DFT results

[Sn(C<sub>2</sub>H<sub>4</sub>NO<sub>2</sub>)<sub>2</sub>(OH)<sub>2</sub>] species in an aqueous medium, distorted octahedral, singlet, ligand bound by 2 amine N and 2 carboxyl O; ligand, in any protonation state: glycinate by B3LYP-D4/C-PCM with no outer waters => shortest bond length from Sn to the ligand's carboxyl O 2.142 Å, longest bond length from Sn to the ligand's carboxyl O 2.150 Å, bond length from Sn to the ligand's amine N 2.223 Å, bond length from Sn to hydroxide 2.017 Å